Calculated properties

the aqueous reaction H2O + Al(OH)2(NHAlF2(H2O))(H2O) → Al(OH)2(NH2)(H2O) + AlF2(OH)(H2O), undissociated molecules at 1 mol/L in pure water, no explicit solvent | DLPNO-CCSD(T)/CBS//B3LYP-D4 plus ωB97M-V/SMD solvation (remark: checked against only a few measurements) | Gibbs energy of reaction at 25 °C: -34.5 kJ/mol
solution-phase reaction CH3C(O)OOH + SiF3(CH2SiH3) → CH3COOH + SiF3(OCH2SiH3) (solvent: water), undissociated molecules at 1 mol/L in pure water, no explicit solvent | LC-ωPBE-D3(BJ)/SMD//B3LYP-D4 (remark: checked against only a few measurements) | Gibbs energy of reaction at 25 °C: -291.4 kJ/mol
solution-phase reaction S(O)2(OH)(OOH) + Si(SiH3)4 → H2SO4 + Si(SiH3)3(OSiH3) (solvent: water), undissociated molecules at 1 mol/L in pure water, no explicit solvent | ωB97M-V/C-PCM//B3LYP-D4 (remark: checked against only a few measurements) | Gibbs energy of reaction at 25 °C: -488.2 kJ/mol
aqueous reaction HF + H16GeOSi9 (SMILES O[Si]12[SiH2][SiH]3[SiH2][SiH]([SiH2][SiH]([SiH2]3)[GeH2]1)[SiH2]2) → H17FGeOSi9 (SMILES O[Si]1(F)[SiH2][SiH]2[SiH2][SiH]([GeH3])[SiH2][SiH]([SiH2]2)[SiH2]1), undissociated molecules at 1 mol/L in pure water, no explicit solvent | ωB97M-V/C-PCM//B3LYP-D4 (remark: checked against only a few measurements) | Gibbs energy of reaction at 25 °C: -73.5 kJ/mol